HSE06 hybrid DFT run on rhombohedral LaAlO3 (R-3c), interstitial Cr, in the lowest form on its migration path (remark: rough, as the host's stress is far from linear; a rival form or path lies close; the supercell may bias an open shell's anisotropy; not checked against measurements) finished: lowest principal value of the elastic dipole (positive if it expands the crystal) (charge +2, Fermi level at the valence band top) = 14.9 eV, middle principal value of the elastic dipole (positive if it expands the crystal) (charge +2, Fermi level at the valence band top) = 18.9 eV, highest principal value of the elastic dipole (positive if it expands the crystal) (charge +2, Fermi level at the valence band top) = 35.9 eV
r2SCAN meta-GGA run on carbon (Fd-3m), substitutional Pt impurity, ground-state configuration in each charge state finished: lowest principal value of the elastic dipole (positive if it expands the crystal) (charge +1, Fermi level at the valence band top) = 35.7 eV, middle principal value of the elastic dipole (positive if it expands the crystal) (charge +1, Fermi level at the valence band top) = 35.7 eV, highest principal value of the elastic dipole (positive if it expands the crystal) (charge +1, Fermi level at the valence band top) = 48.3 eV